Within PBEsol, hexagonal YLuO3 [P6_3/mmc, #194] (-3.6% axial strain in the [0001] direction) is found to have a unit-cell edge length a of 3.669 Å, a c-axis length of 12.16 Å, a D_calc of 7.309 g/cm^3, a mean NN distance of 2.160 Å, a min. Lu–1NN distance of 2.118 Å and a maximum distance from Lu to its first-shell neighbors of 2.130 Å.
Within PBE, rhombohedral Ti6V13Ga7 [R-3m, #166] is found to have a unit-cell edge length a of 13.07 Å and a c-axis length of 7.833 Å.
Within PBEsol, cubic PbHf3O4H6 [Fm-3m, #225] (at 12 GPa) (remark: doubtful) is found to have a unit-cell edge length a of 10.29 Å.
Within PBE, TiCoGe [P-62m] (+0.75% biaxial strain in the (0001) plane) is found to have a unit-cell edge length a of 6.223 Å, a c-axis length of 3.721 Å, a D_calc of 7.164 g/cm^3, a mean NN distance of 2.475 Å, a min. Ge–1NN distance of 2.400 Å and a maximum distance from Ge to its first-shell neighbors of 2.671 Å. As measured, unstrained TiCoGe (Fe2P type, hexagonal, P-62m) has a = 6.222, c = 3.727 Å (X-ray diffraction).
Within PBEsol, rhombohedral MgSnO3 [R32, #155] is found to have a unit-cell edge length a of 5.256 Å, a c-axis length of 14.19 Å, a D_calc of 5.607 g/cm^3, a mean NN distance of 2.046 Å, a min. O–1NN distance of 2.039 Å and a maximum distance from O to its first-shell neighbors of 2.200 Å.
Within PBE, trigonal ZrTa5C6 [P-3m1, #164] ((0001) plane strained biaxially by -2%) is found to have a unit-cell edge length a of 3.128 Å, a c-axis length of 15.86 Å, a D_calc of 13.20 g/cm^3, a mean NN distance of 2.227 Å, a min. Ta–1NN distance of 2.208 Å and a maximum distance from Ta to its first-shell neighbors of 2.234 Å.
Within PBE, tetragonal Ge5Si [I-4m2, #119] is found to have a unit-cell edge length a of 4.039 Å, a c-axis length of 17.14 Å, a D_calc of 4.647 g/cm^3 and a mean NN distance of 2.466 Å.
Within LDA, CoPd3Ni2 [C2/m] (-1.5% uniaxial strain along [001]) is found to have a unit-cell edge length a of 13.51 Å, a unit-cell edge length b of 2.646 Å, a c-axis length of 4.346 Å, a D_calc of 11.14 g/cm^3, a mean NN distance of 2.541 Å and a min. Pd–1NN distance of 2.539 Å.